Task: estimate the r2SCAN+U result for Sr3Fe2GaO9 [P-3m1].
Answer: oxygen 2p occupation number per atom 5.1 and oxygen 2p band centre (filled states only, Fermi level at zero) -2.32 eV

Q: What does r2SCAN+rVV10 give for C18H28Cl4N4O10S2Zn [P-1]?
A: The m_h* (∥ a) is 1.8 m_e and the hole effective mass m_h* at 2° from the b* axis is 30 m_e.